Formula  Symmetry  Case  Theory  Result
Rb2SnBr2I2  I4/mmm  on the lattice of Rb2GeBr2I2  DFT-r2SCAN  ⟨dNN⟩ 3.098 Å; avg. NN distance at the Sn site (6 neighbors) 2.882 Å
C2H6N10O2  P-1  +2% biaxial strain in the (001) plane, other dimensions held  HSE06+D3  ⟨dNN⟩ 1.208 Å; minimum distance from O to its nearest neighbors 1.304 Å; distance from oxygen to the furthest atom in its first coordination sphere 1.304 Å